{"compound": "MoNb11Sb4", "space_group": "P-4m2", "system": "reaction: uptake_H2", "method": "the RPA on a reaction (on r2SCAN's orbitals)", "RPA energy released on H2 uptake [eV per molecule]": 0.24}